Calculated properties

Calculations on Si substituting for one Mo atom at a depth of 2.5 Å in Mo(111) with rev-vdW-DF2 (remark: run without spin, though it may be magnetic) yield a height of Si above the clean surface's top atoms of -2.55 Å, a displacement of Si from the lattice site of 0.10 Å, a distance from Si to the nearest Mo of 2.47 Å, a Bader charge of Si of -0.27 e and a largest displacement of a host atom of 0.08 Å.